{"formula": "manganese on the Al sublattice at the Σ3 (111)[1-10] symmetric tilt grain boundary in NiAl with the CsCl structure", "case": "GB solute coverage = 3.52 atoms nm⁻²", "xc": "r²SCAN + Landauer transport", "remark": "this method missed its lab check on pure metals' clean boundaries; what a magnetic solute adds depends strongly on the functional; may not be converged", "RA_↑ [fΩ m²]": 1.50, "specific resistance, ↓ spin channel only [fΩ m²]": 2.49}
{"formula": "gas-phase reaction SnI4 → SnI3 + I", "xc": "ωB97M-V//PBE0-D3(BJ)", "bond dissociation enthalpy, ΔH_298 [kJ/mol]": 210.1, "reaction Gibbs energy, Δ_rG, at T = 298 K and p = 1 bar [kJ/mol]": 164, "reaction Gibbs energy, Δ_rG, at T = 500 K and p = 1 bar [kJ/mol]": 132, "reaction Gibbs energy, Δ_rG, at T = 700 K and p = 1 bar [kJ/mol]": 99}
{"formula": "antipolar orthorhombic (Pbca) HfO2 with La on 12.5% of the cation sites, Ge on 6.25% of the cation sites and compensating vacancies on 3.12% of the O sites", "case": "stress-free, one quasi-random Hf26La4Ge2O62 cell", "xc": "r²SCAN+rVV10", "crystal volume per cation-sublattice site [Å3]": 34.15}
{"formula": "3C-SiC", "sg": "F-43m", "case": "Te on C's site", "xc": "r²SCAN with HSE06 band edges", "remark": "an unsure finite-size correction; such peaks were too low in GaN", "PL band maximum ħω_max for radiative capture of a VBM hole in charge state +1 [eV]": 1.79}
{"formula": "AgO", "sg": "P42/mmc", "case": "r2SCAN structure", "xc": "HSE06 + Boltzmann transport with a constant mean free path", "remark": "not checked against measurements", "transverse orbital magnetoresistance ratio averaged over three axes for field times mean free path of 100 T nm [%]": 0.61, "transverse orbital magnetoresistance ratio averaged over three axes for field times mean free path of 1000 T nm [%]": 20, "relative resistivity change from orbital motion in a longitudinal magnetic field, averaged over three axes at Bℓ = 100 T nm [%]": 0.20, "relative resistivity change from orbital motion in a longitudinal magnetic field, averaged over three axes at Bℓ = 1000 T nm [%]": 6.8}
{"formula": "clean Mo(110)", "case": "reaction MoCl5 → MoCl4* + Cl* at a full inhibitor layer of trimethoxy(propyl)silane (bound by Si(nPr)(OMe)3 → SiC5H13O2* + CH2O* + ½ H2; 2.0 per nm²), less one molecule per cell,, surface cell area 1.54 nm², p = 10 Pa", "xc": "transition-state theory on rev-vdW-DF2//r²SCAN+rVV10", "remark": "not checked against measurements; its electronic state is in doubt; with estimated vibrations", "log10 of the first-order rate constant for reaction of the adsorbed species, in s⁻¹, at 400 °C": 10.0}
{"formula": "a (110) superlattice of rutile TiO2 and HfO2", "case": "2 and 2 cation planes in turn, stress-free, space group P-1, the ideal rutile cell's axes a ≤ b", "xc": "PBEsol", "remark": "the same calculation in PBEsol on the r2SCAN+rVV10 structure missed its lab check", "ε_∞ along a": 5.33, "electronic dielectric constant ε_∞ along b": 5.29, "electronic (ion-clamped) permittivity along c": 6.26}
{"formula": "amorphous Ga-Zn mixed oxide with a molar Ga-to-Zn ratio of 5:1", "case": "O atom (neighbours Ga at 1.86 Å (which has 4 O), Ga at 1.98 Å (5 O), Ga at 2.04 Å (5 O), Ga at 2.28 Å (4 O); 4.73 Å from the defect) at an O vacancy (charge +1; the missing O was bonded to 2 Ga and 1 Zn; nearest metals Ga at 1.7 Å, Ga at 2.5 Å, Zn at 2.8 Å, Ga at 3.4 Å and Ga at 3.6 Å)", "xc": "LAK on r²SCAN geometries", "remark": "not checked against measurements; a learned potential made the glass; it may ionize in a larger cell; this form is never the stable one in HSE06", "isotropic component of the ¹⁷O hyperfine tensor [MHz]": -89.0, "smallest-magnitude principal value of the ¹⁷O hyperfine tensor [MHz]": -81.0, "oxygen-17 principal hyperfine parameter A of intermediate magnitude [MHz]": -81.0, "largest-magnitude principal component of the oxygen-17 hyperfine interaction [MHz]": -107}
{"formula": "otherwise clean (10-10) surface of GaN subjected to −3.0% strain in the surface plane", "case": "reaction NH3(g) + CH3* → NH2* + CH4(g) (exchange with a surface group; the molecule's H atom bonds to the surface group's C atom, and the rest of the molecule stays on the surface) at a surface Ga atom, H* on an N next to the site, 1.24 nm² cell", "xc": "HSE06-D3(BJ)//r²SCAN+rVV10", "remark": "not checked against measurements", "surface reaction barrier from the adsorbed reactant, E_act [eV]": 1.67, "transition-state energy relative to the separated reactants [eV]": -0.09, "backward barrier from the adsorbed products [eV]": 0.90}
{"formula": "gaseous C6HF5", "case": "name: pentafluorobenzene", "xc": "ωB97X-D3(BJ)", "ZPE [eV]": 1.653}
{"formula": "bare W(110)", "case": "(cyclopentadienyl)trimethoxohafnium adsorbed on a full inhibitor layer of butanethiol (bound by BuSH → C4H9* + S* + ½ H2; 2.7 per nm²), 1.48 nm² cell", "xc": "transition-state theory on rev-vdW-DF2//r²SCAN+rVV10", "remark": "not checked against measurements; with estimated vibrations", "Arrhenius activation energy for molecular desorption (250 °C) [eV]": 0.64, "common logarithm of k_des in s⁻¹ for the molecularly adsorbed species leaving intact at 150 °C": 10.6, "common logarithm of k_des in s⁻¹ for the molecularly adsorbed species leaving intact at 250 °C": 12.1, "common logarithm of k_des in s⁻¹ for the molecularly adsorbed species leaving intact at 350 °C": 13.1}
{"formula": "amorphous In-Ga-Zn oxide (In:Ga:Zn = 1:3:6)", "case": "Zn atom (bonded to 4 O at 1.90 to 1.99 Å), defect-free, quenched sample 4", "xc": "LAK on r²SCAN geometries", "remark": "such values missed their lab check; a learned potential made the glass", "C_Q (e²qQ/h) of ⁶⁷Zn [MHz]": -13.9}
{"formula": "amorphous Si2N2O surface model with NH2, OH and NH groups at respective areal densities of 1.7, 3.4 and 3.4 nm⁻²", "case": "reaction N-H* + AsH3 → N-AsH2* + H2, 1.18 nm² surface unit cell", "xc": "r²SCAN+rVV10", "remark": "its edge-sharing tetrahedra may be unusually reactive; one patch of a glass that a learned potential made; the slab has a lower form", "r(As–N) for the bond formed, product structure [Å]": 1.86}
{"formula": "Mo monomer on Co(0001) with a quarter of the first-layer atoms replaced by Ga", "xc": "transition-state theory on r²SCAN+rVV10 with RPBE's prefactor", "remark": "not checked against measurements; the added element's arrangement is assumed", "adatom hop rate per path along the easy diffusion direction at 25 °C [s⁻¹]": 190000, "adatom hop rate per path along the easy diffusion direction at 100 °C [s⁻¹]": 6.2e+06, "adatom hop rate per path along the easy diffusion direction at 250 °C [s⁻¹]": 3.3e+08, "adatom hop rate per path along the easy diffusion direction at 400 °C [s⁻¹]": 3.1e+09}
{"formula": "LiAl (lithium aluminide)", "sg": "Fd-3m, cubic", "case": "site-exchange disorder, chemical long-range order 0.00 on a scale from 0 for random to 1 for ordered", "xc": "r²SCAN on PBEsol geometries", "remark": "a cell changed shape, which a film might not allow", "rough proportion of the projected density of states (PDOS) at the Fermi energy due to lithium [%]": 38, "rough proportion of the projected density of states (PDOS) at the Fermi energy due to aluminum [%]": 62}
{"formula": "pristine TiN(100)", "case": "MoF6 adsorbed on a full inhibitor layer of ethanol (bound by EtOH → C2H5O* + ½ H2; 6.7 per nm²), less one molecule per cell,, 1.78 nm² surface unit cell", "xc": "transition-state theory on r²SCAN+rVV10", "remark": "not checked against measurements; with estimated vibrations", "Arrhenius activation energy for molecular desorption (400 °C) [eV]": 4.49, "log10 of the prefactor of molecular desorption in s⁻¹ at 400 °C": 17.8, "common logarithm of k_des in s⁻¹ for the molecularly adsorbed species leaving intact at 250 °C": -25.5, "common logarithm of k_des in s⁻¹ for the molecularly adsorbed species leaving intact at 400 °C": -15.9, "common logarithm of k_des in s⁻¹ for the molecularly adsorbed species leaving intact at 550 °C": -9.7}
{"formula": "the gas-phase dissociative electron attachment e⁻ + TaS → Ta⁻ + S", "xc": "PBE0-D3(BJ)//ωB97X-D3(BJ)", "remark": "not checked against measurements; includes a large, rough spin-orbit shift; a ground state's spin is unsure; an atom's spin-orbit lowering may be too small", "thermochemical threshold at 0 K [eV]": 5.29}
{"formula": "short-circuited Cr(001)/BaTiO3(001)/Cr(001) capacitor with a tetragonal P4mm film", "case": "16 cation planes thick, ending in TiO2 below and BaO above, bcc Cr strained to fit the film, single domain, polarized away from the top interface", "xc": "LDA on r²SCAN+rVV10 geometries", "remark": "not checked against measurements; an interface reacted; carriers spilled into the film in r2SCAN+rVV10, so barriers and fields reflect a pinned band edge, not the interface", "out-of-plane electric field E_z inside the film (negative if antiparallel to P) [MV/cm]": 1.5}
{"formula": "isolated slab with 8 metal-atom layers built from bulk ferroelectric Pca21 Hf0.5Zr0.5O2 in the (011) orientation", "case": "c-axis polarization, alternating hafnium and zirconium planes, H2O uptake of 5 per 37 Å² per side", "xc": "LDA on r²SCAN+rVV10 geometries", "remark": "not checked against measurements; includes the effect of the field from its faces' net charge", "slab energy in excess of the bulk crystal and free H2O at 0 K, divided by the total area of both surfaces [J m⁻²]": -1.326, "E − E_ref (ref.: bulk monoclinic P21/c with isolated H2O at 0 K) [meV per cation]": -344.3}
{"formula": "dissociative ionization of gas-phase IrH(CO)2 by electron impact to give Ir(CO)2⁺ + H + 2e⁻", "xc": "PBE0-D3(BJ)//ωB97X-D3(BJ)", "remark": "not checked against measurements; a ground state's spin is unsure", "thermochemical threshold at 0 K [eV]": 11.21}
{"formula": "AlN(0001) with a mixed 3:1 NH2:NH3 termination, one group on every top Al atom", "case": "reaction N-H* + HfCl4 → N-HfCl3* + HCl, surface cell area 1.00 nm², p = 10 Pa", "xc": "transition-state theory on r²SCAN+rVV10", "remark": "this method missed its lab check on sticking probabilities; the polar slab has an unscreened field", "k_B T² d ln k/dT for the reaction from the adsorbed state at 250 °C [eV]": 0.87, "log₁₀ of the Arrhenius prefactor for the surface reaction starting from the adsorbed state, in s⁻¹, at 250 °C": 13.4, "log10 of the first-order rate constant for reaction of the adsorbed species, in s⁻¹, at 250 °C": 5.0, "common logarithm of the rate coefficient for the reverse process (per second) at 250 °C": 6.2, "log10 of the reactive sticking probability at 250 °C": 0.0}
{"formula": "interfacial F in the Rh(111)/SiO2(0001) coincidence interface (crystalline SiO2, α-quartz structure, O-terminated)", "case": "one solute per 0.81 nm² of interface, lattice-matched at 13:4 surface cells with a 13.9° twist, mismatch strain of -1.5% and -1.5% taken up by SiO2", "xc": "RPBE", "remark": "not checked against measurements; an idealized interface, with no sites tried inside the SiO2; a lower, rearranged form isn't counted", "solute segregation energy to the lowest-energy site from a substitutional site in bulk Rh (negative if bound) [eV]": -2.89}
{"formula": "LuNiGa", "sg": "Pnma, orthorhombic", "case": "structure optimized with r2SCAN, axes chosen so that c > a > b", "xc": "HSE06 + Boltzmann transport with a constant mean free path", "remark": "the same calculation in r2SCAN missed its lab check; so anisotropic that a polycrystal's value can lie far from the mean", "ordinary low-field Hall coefficient R_H for B ∥ a at 295 K (negative for electrons) [×10⁻¹⁰ m³/C]": -1.69, "initial slope dρ_H/dB of the ordinary Hall resistivity for B ∥ b at 295 K (negative if electron-like) [×10⁻¹⁰ m³/C]": -4.25, "R_H (ordinary, B → 0, B ∥ c, T = 295 K, negative if electron-like) [×10⁻¹⁰ m³/C]": -0.843, "ordinary Hall coefficient R_0 in the weak-field limit at 295 K, averaged over directions (negative for electron-like carriers) [×10⁻¹⁰ m³/C]": -2.26}
{"formula": "single F_Sc defect 4.8 Å beneath the Sc-terminated ScSi(010) surface", "case": "axes c < a < b, F relaxes off the site", "xc": "BEEF-vdW on rescaled rev-vdW-DF2 geometries", "remark": "the same calculation in rev-vdW-DF2 missed its lab check on pure metals", "ΔE for host + HF(g) → host with F replacing one Sc + ½ H2(g) + Sc(s) [eV]": 2.44}
{"formula": "Pt_Si in MoSi2(112) (tetragonal phase, Si termination, depth 4.4 Å)", "xc": "BEEF-vdW on rescaled rev-vdW-DF2 geometries", "remark": "the same calculation in rev-vdW-DF2 missed its lab check on pure metals", "substitution energy E_sub (Pt on the Si site, elemental solid reference states) [eV]": 2.26}
{"formula": "Ge(100)-(2×1), with one H on each dimer atom", "case": "band of the skeletal bend at N bonded to two C and Hf (mixed with the skeletal bend at Hf bonded to Ge and three N; the 2nd highest in wavenumber of 3 such; one mode per cell) at the reacting site after the step Ge-H* + Hf(NEtMe)4 → Ge-Hf(NEtMe)3* + HNEtMe, 1.3 nm² cell", "xc": "r²SCAN+rVV10", "remark": "not checked against measurements; this method's intensities are noisy on Si and Ge, and weak ones by twofold or more; the product may have lower forms", "infrared intensity I_⊥ (per cell, field perpendicular to the surface plane) [km/mol]": 2.2}
{"formula": "the reaction Ru(acac)(CO)2* → Ru(CO)2* + acac* on Ru(10-15)", "case": "acac: acetylacetonate", "xc": "RPBE//rev-vdW-DF2", "remark": "the barrier may be far too high, as the path may not begin at the reactant's lowest pose; DFT didn't follow the whole path", "transition-state energy relative to the adsorbed reactant [eV]": 0.70}
{"formula": "Ba3Al2Ge2", "sg": "Immm, orthorhombic", "case": "r2SCAN-optimized geometry with lattice parameters a < b < c", "xc": "LAK", "product of bulk resistivity and electron mean free path for current along a, with constant mean free path [×10⁻¹⁶ Ω m²]": 25.8, "ρλ along the b axis at constant λ [×10⁻¹⁶ Ω m²]": 43.7, "c-axis ρ₀λ figure of merit in the constant-mean-free-path approximation [×10⁻¹⁶ Ω m²]": 432, "ρ·λ (constant-MFP model, with ρ taken as 3/Tr σ) [×10⁻¹⁶ Ω m²]": 46.9}
{"formula": "single Cr adatom on a free-standing pristine GaSe monolayer", "xc": "RPBE on r²SCAN+rVV10 geometries", "remark": "the same calculation in r2SCAN+rVV10 missed its lab check", "maximum binding energy over all sites, relative to the free atom (positive = bound) [eV]": 0.99, "transition-state energy relative to the isolated atom, for passage through the sheet [eV]": 0.06}
{"formula": "low-cristobalite SiO2 (101) facet terminated by single silanols at 4.9/nm²", "case": "O atom (in C2H6GaO; bonded to H and Ga; accepting an H bond from O) of the adsorbed product of the step O-GaEt2* + H2O → O-GaEt(OH)* + C2H6 (earlier: GaEt3 binds at O-H and loses Et as C2H6), adsorption density 0.61 nm⁻²", "xc": "r²SCAN ΔSCF on r²SCAN+rVV10 geometries", "remark": "not checked against measurements; the product may have lower forms", "ΔE_B(O 1s) relative to O bound to 2 H in H2O(g) [eV]": -2.26, "initial-state contribution to the oxygen 1s chemical shift from oxygen with 2 bonded hydrogen neighbours in H2O vapour [eV]": 0.12, "O 1s core-level shift minus its initial-state part, relative to O bonded to 2 H in gas-phase H2O [eV]": -2.38}
{"formula": "isolated N⁰–Si⁰ atom pair", "case": "lowest state found, head-on (180° c.m. scattering), c.m. energies", "xc": "scalar-relativistic LDA", "remark": "not checked against measurements; the basis may hold a barely bound electron too tightly", "distance of closest approach r_0 at E = 3000 eV [Å]": 0.1744}
{"formula": "thermal TiSi2 ALD (first pulse: TiCl4, second pulse: SiH2Cl2, substrate: Si-terminated TiSi2(111), Strukturbericht C54)", "case": "doses: 10 Pa for 2 s then 100 Pa for 10 s, with 5 s purges", "xc": "a mean-field microkinetic model on rev-vdW-DF2 (worse than guessing on published processes)", "remark": "this model missed its lab check; saturation is unsure, as dense layers rebuild the surface; no growth of TiSi2; that may be false, as this functional puts deposition too far uphill", "net growth per cycle (GPC) of Si at 400 °C [atoms/nm²]": 0.20, "net growth per cycle (GPC) of Ti at 400 °C [atoms/nm²]": 0.10}